First-principles data

DFT-r2SCAN gives the recoil ejection of Cl from the surface of initially bare Ge(100), with buckled dimers (p(2×2)), then modified (added Cl: 12.5 per nm²) (kick along the outward normal to the Cl atom, which has 1 Cl-Ge bond to the surface and is outermost, 1.28 nm² cell at 0 K) a Cl–Ge distance (bond to the surface, before recoil) of 2.15 angstrom and a QTAIM charge of the kicked Cl atom prior to the kick of -0.48 e.